First-principles data

(010) Mn1 Th3 surface in Cmcm, no. 63
functional: r²SCAN
vacuum work function: 3.32 eV

(111) Fe1 V1 surface in Pm-3m, no. 221
functional: r²SCAN
vacuum work function: 3.91 eV

(001) Ag1 Sr3 Zn1 surface in P21/m, no. 11
functional: GGA-PBEsol
vacuum work function: 2.61 eV

(80-1) As4 Ba3 Cu4 surface in C2/m, no. 12
functional: r²SCAN
vacuum work function: 3.32 eV

(001) Si1 Zr3 surface in P42/n, no. 86
functional: r²SCAN
vacuum work function: 3.78 eV

(20-1) Ti1 W4 surface in C2/m, no. 12
functional: r²SCAN
vacuum work function: 4.32 eV

(110) Cu6 Fe2 S12 Sn3 Zn1 surface in I-4, no. 82
functional: r²SCAN
vacuum work function: 5.42 eV

(001) S1 Sc2 Si1 surface in I41/amd, no. 141
functional: r²SCAN+rVV10
vacuum work function: 4.23 eV

(102) Hg1 Tm2 surface in I4/mmm, no. 139
functional: r²SCAN+rVV10
vacuum work function: 3.60 eV

YZnSn in P63/mmc, (10-12) surface
functional: r²SCAN
vacuum work function: 4.14 eV

(01-12) Li4 Sn1 surface in R-3m, no. 166
functional: r²SCAN
vacuum work function: 2.64 eV

(01-18) Co4 Cu1 Ti3 surface in R-3m, no. 166
functional: r²SCAN
vacuum work function: 4.40 eV

(010) Ba3 In1 Zn1 surface in Cmcm, no. 63
functional: r²SCAN
vacuum work function: 2.36 eV

(011) Sc4 Si1 Te3 surface in P2/c, no. 13
functional: r²SCAN+rVV10
vacuum work function: 3.43 eV

(001) Al4 Ni1 Zn1 surface in I4/mcm, no. 140, no spin
functional: r²SCAN
vacuum work function: 4.29 eV

(001) Sb1 Sc1 Y1 surface in P4/nmm, no. 129
functional: r²SCAN+rVV10
vacuum work function: 2.74 eV

ScIn2Se4 in R-3m, (0001) surface
functional: r²SCAN+rVV10
vacuum work function: 3.95 eV

Sc4NiBi2 in I4/mcm, (110) surface, no spin
functional: r²SCAN
vacuum work function: 4.78 eV

(0001) C2 Nb1 V2 surface in R-3m, no. 166
functional: r²SCAN
vacuum work function: 4.44 eV

(103) Ge2 La1 Ni5 surface in Immm, no. 71, no spin
functional: r²SCAN
vacuum work function: 4.01 eV

(0001) Ge2 Ta1 surface in P6222, no. 180
functional: GGA-PBEsol
vacuum work function: 4.43 eV

Ti2P in P-62m, (10-10) surface
functional: r²SCAN
vacuum work function: 3.99 eV

(0001) As3 Y4 surface in R-3m, no. 166
functional: r²SCAN+rVV10
vacuum work function: 4.00 eV

(103) Mo1 Ta2 surface in I4/mmm, no. 139
functional: r²SCAN
vacuum work function: 4.77 eV

(100) Cu1 Li1 Sr1 surface in C2/m, no. 12
functional: r²SCAN
vacuum work function: 2.80 eV

(001) Au1 Pd2 Ti2 surface in Cmcm, no. 63
functional: GGA-PBEsol
vacuum work function: 4.49 eV

(001) Au3 In4 Rb1 surface in P4/mmm, no. 123
functional: r²SCAN
vacuum work function: 1.86 eV

(210) B1 Cu1 Ir1 surface in Fdd2, no. 43
functional: r²SCAN
vacuum work function: 5.03 eV

(11-2) Cd2 Na13 surface in P-1, no. 2
functional: r²SCAN+rVV10
vacuum work function: 2.94 eV

Fe3Co4Ge in R-3m, (11-20) surface
functional: r²SCAN
vacuum work function: 4.80 eV

(10-1) C6 Ta1 Zr5 surface in C2/m, no. 12
functional: r²SCAN
vacuum work function: 3.68 eV

Pr3Rh7Pd2 in R-3m, (11-26) surface
functional: r²SCAN
vacuum work function: 3.80 eV